- Co(CH2CHCH)_ads → Co_ads + CH2CHCH_ads on Co/Si-terminated CoSi(100): harmonic transition-state theory on r2SCAN+rVV10//rev-vdW-DF2 (remark: the same calculation in rev-vdW-DF2 missed its lab check on barriers; the energy of spin polarization is rev-vdW-DF2's; may be too high, as its change with spin is borrowed; the slab's lower magnetic state isn't used) 200 °C forward rate constant, log10(k/s⁻¹) -3.9, 300 °C forward rate constant, log10(k/s⁻¹) -1.0, 400 °C forward rate constant, log10(k/s⁻¹) 1.0, log₁₀(k_−1/s⁻¹), reverse step, per site with θ = 1 for each reacting adsorbate, T = 300 °C 5.0
- reaction Ti(CH3)CpCl2* → TiCpCl2* + CH3* on Al-terminated Al3Ti(110): harmonic transition-state theory on r2SCAN+rVV10//rev-vdW-DF2 (remark: the same calculation in rev-vdW-DF2 missed its lab check on barriers; the barrier may be far too high, as the path may not begin at the reactant's lowest pose; only an estimate, as no saddle converged) 200 °C forward rate constant, log10(k/s⁻¹) 7.4, 300 °C forward rate constant, log10(k/s⁻¹) 8.3, 400 °C forward rate constant, log10(k/s⁻¹) 8.9
- Mo(OH)* → MoO* + H* on the Mo/N-terminated β-Mo2N(001) surface: harmonic transition-state theory on RPBE//rev-vdW-DF2 200 °C forward rate constant, log10(k/s⁻¹) -1.9, 300 °C forward rate constant, log10(k/s⁻¹) 0.4, 400 °C forward rate constant, log10(k/s⁻¹) 2.0, log₁₀(k_−1/s⁻¹), reverse step, per site with θ = 1 for each reacting adsorbate, T = 300 °C -0.7
- reaction AlH(Me-amd)* → Al(Me-amd)* + H* on Ir(111), Me-amd: N,N'-dimethylacetamidinate: harmonic transition-state theory on RPBE//rev-vdW-DF2 (remark: a bond is so stretched that an adsorbate may be little more than its pieces) 200 °C forward rate constant, log10(k/s⁻¹) 11.9, 300 °C forward rate constant, log10(k/s⁻¹) 12.2, 400 °C forward rate constant, log10(k/s⁻¹) 12.4
- bond-breaking step that turns adsorbed TiH(NH)F into adsorbed TiH(NH) plus fluorine adatom on N/Ti-terminated TiN(100): harmonic transition-state theory on RPBE//rev-vdW-DF2 200 °C forward rate constant, log10(k/s⁻¹) -6.5, 300 °C forward rate constant, log10(k/s⁻¹) -3.1, 400 °C forward rate constant, log10(k/s⁻¹) -0.8, log₁₀(k_−1/s⁻¹), reverse step, per site with θ = 1 for each reacting adsorbate, T = 300 °C 6.8
- SiH2F2(a) → SiHF2(a) + H(a) on the Si-terminated (110) face of Mo3Si: harmonic transition-state theory on r2SCAN+rVV10//rev-vdW-DF2 (remark: the same calculation in rev-vdW-DF2 missed its lab check on barriers; no saddle was found on the path) 200 °C forward rate constant, log10(k/s⁻¹) 8.6, 300 °C forward rate constant, log10(k/s⁻¹) 9.5, 400 °C forward rate constant, log10(k/s⁻¹) 10.1, log10 of the reactive sticking coefficient at 300 °C 0.0
- dissociation of adsorbed Al(CH3)Cl2 into adsorbed AlCl2 and CH3 on the Al-terminated RuAl(100) surface: harmonic transition-state theory on RPBE//rev-vdW-DF2 200 °C forward rate constant, log10(k/s⁻¹) 3.9, 300 °C forward rate constant, log10(k/s⁻¹) 5.5, 400 °C forward rate constant, log10(k/s⁻¹) 6.6, log₁₀(k_−1/s⁻¹), reverse step, per site with θ = 1 for each reacting adsorbate, T = 300 °C 9.6, log10 of the reactive sticking coefficient at 300 °C -1.0
- reaction AlH3(N(CH3)3)* → AlH2(N(CH3)3)* + H* on Al/Ni-terminated NiAl(110) precovered with 8.5 CO per nm², surface cell area 0.94 nm²: harmonic transition-state theory on r2SCAN+rVV10//rev-vdW-DF2 (remark: the same calculation in rev-vdW-DF2 missed its lab check on clean surfaces' barriers; the saddle has no imaginary mode on a rigid slab; the layer rearranges into a higher form than its reference, and a lower one may exist; may be too fast, as any rise to the separated fragments isn't counted) 200 °C forward rate constant, log10(k/s⁻¹) 9.3, 300 °C forward rate constant, log10(k/s⁻¹) 9.8, 400 °C forward rate constant, log10(k/s⁻¹) 10.1, log10(reaction probability per collision from the gas) at 300 °C, site blocking by the layer ignored -0.7
- the reaction SiHOC(CH3)(CHC(CH3)(O))* → acac* + SiH* on Mo(321), acac: acetylacetonate: harmonic transition-state theory on rev-vdW-DF2 (remark: this method missed its lab check on barriers; no saddle, as the path falls straight to the products) 200 °C forward rate constant, log10(k/s⁻¹) 12.7, 300 °C forward rate constant, log10(k/s⁻¹) 12.7, 400 °C forward rate constant, log10(k/s⁻¹) 12.7, log₁₀(k_−1/s⁻¹), reverse step, per site with θ = 1 for each reacting adsorbate, T = 300 °C 6.9
- dissociation of Al(acac)Cl2* into Al(acac)Cl* and Cl* on Al/Ir-terminated IrAl(110), acac: acetylacetonate: harmonic transition-state theory on rev-vdW-DF2 (remark: this method missed its lab check on barriers) 200 °C forward rate constant, log10(k/s⁻¹) 9.0, 300 °C forward rate constant, log10(k/s⁻¹) 9.7, 400 °C forward rate constant, log10(k/s⁻¹) 10.1, log₁₀(k_−1/s⁻¹), reverse step, per site with θ = 1 for each reacting adsorbate, T = 300 °C 6.5, log10 of the reactive sticking coefficient at 300 °C 0.0
- surface reaction RuH(ads) → Ru(ads) + H(ads) on Ru(0001): harmonic transition-state theory on RPBE//rev-vdW-DF2 200 °C forward rate constant, log10(k/s⁻¹) 11.7, 300 °C forward rate constant, log10(k/s⁻¹) 12.0, 400 °C forward rate constant, log10(k/s⁻¹) 12.2, log₁₀(k_−1/s⁻¹), reverse step, per site with θ = 1 for each reacting adsorbate, T = 300 °C 10.3
- reaction Ru(acac)(CO)* → Ru(acac)* + CO* on Ru/Si-terminated CsCl-type RuSi(110), acac: acetylacetonate: harmonic transition-state theory on optB88-vdW//rev-vdW-DF2 (remark: the same calculation in rev-vdW-DF2 missed its lab check on barriers) 200 °C forward rate constant, log10(k/s⁻¹) 5.1, 300 °C forward rate constant, log10(k/s⁻¹) 6.7, 400 °C forward rate constant, log10(k/s⁻¹) 7.7, log₁₀(k_−1/s⁻¹), reverse step, per site with θ = 1 for each reacting adsorbate, T = 300 °C 9.4